DFT results

MgCd2Zn3S3Se3 (space group P31m)
functional: PET-OMAD-S (machine-learned potential)
heat of formation: -0.7 eV/atom